r2SCAN+SOC predicts that neutral v_{Ga} (next to 1 N) in Ga5NAs4 (Imm2) (supercell of 30 atoms) has a mean density of states in a window of roughly ±0.4 eV centred on EF of 0.251 states/eV per atom.
r2SCAN meta-GGA predicts that Cu4In3Sn3Bi2 (Cm) has a mean density of states in a window of roughly ±0.4 eV centred on EF of 0.359 states/eV per atom.
HSE06 hybrid DFT predicts that Hg_{Zn} in PtCu6Zn intermetallic (P4/mmm) (1 in every 4 substituted) has a mean density of states in a window of roughly ±0.4 eV centred on EF of 0.226 states/eV per atom.
DFT-LDA gives neutral v_{Mg} (next to 1 Ga, 10 Mg and 1 Sn) in Mg14GaSn intermetallic (P-6m2) (supercell of 32 atoms) a mean density of states in a window of roughly ±0.4 eV centred on EF of 0.424 states/eV per atom.
r2SCAN+D3(BJ)-ATM+SOC predicts that neutral v_{S} (site 1 of 3) in Ti2Pt2S3Se5 (Pm) (supercell of 24 atoms) has a mean density of states in a window of roughly ±0.4 eV centred on EF of 0.351 states/eV per atom.
TM gives neutral v_{Pt} (site 3 of 3) in Ca2Pt4AgGa3 intermetallic (P-4m2) (supercell of 40 atoms) a mean density of states in a window of roughly ±0.4 eV centred on EF of 0.364 states/eV per atom.
HSE12s predicts that neutral v_{Cu} in cesium copper sulfide CsCu4S3 (P4/mmm) (supercell of 32 atoms) has a mean density of states in a window of roughly ±0.4 eV centred on EF of 0.413 states/eV per atom.
DFT (PBEsol) gives neutral Cu_{Si} in strontium magnesium copper silicide SrMgCu2Si2 (P-3m1) (supercell of 24 atoms) a mean density of states in a window of roughly ±0.4 eV centred on EF of 0.402 states/eV per atom.
HSE06 hybrid DFT gives MgCd3Cu6Ga2 intermetallic (P3m1) a mean density of states in a window of roughly ±0.4 eV centred on EF of 0.161 states/eV per atom.
r2SCAN meta-GGA gives Au2SnBi (P-6m2) a mean density of states in a window of roughly ±0.4 eV centred on EF of 0.404 states/eV per atom.
HSE06 hybrid DFT predicts that Ta_{Ti} in L10 TiAl (1 in every 16 substituted) has a mean density of states in a window of roughly ±0.4 eV centred on EF of 0.575 states/eV per atom.
r2SCAN meta-GGA predicts that Hf2Cr3Mn (R-3m) has a mean density of states in a window of roughly ±0.4 eV centred on EF of 0.708 states/eV per atom.